Computed values

| Formula | Symmetry | Case | Method | Remark | Highest zone-center phonon frequency [cm-1] |
|---|---|---|---|---|---|
| Na₂S | P6₃/mmc | - | PBEsol | without LO-TO splitting | 273 |
| Pb4S3Se | Cmmm | -1.5% biaxial strain in the (001) plane | PET-OMat-S (machine-learned potential) | without LO-TO splitting | 211 |
| ordered PbS₀.₅Se₀.₅ | R3̄m | +1.5% shear strain between [1-100] and [0001] | PBE | without LO-TO splitting | 183 |
| MgAs₂O₅ | Cmcm | - | MACE-MPA-0 (machine-learned potential) | without LO-TO splitting | 678 |
| Ta₅C₃ | P6₃/mcm | - | PET-OMat-S (machine-learned potential) | without LO-TO splitting | 541 |
| HgSnCO | R3m | +3.6% shear strain between [1-100] and [0001] | WC | without LO-TO splitting | 611 |
| NaP | P4/mmm | - | MACE-MPA-0 (machine-learned potential) | without LO-TO splitting | 198 |
| AuAgHg₂ | Pmm2 | - | MACE-MPA-0 (machine-learned potential) | without LO-TO splitting | 108 |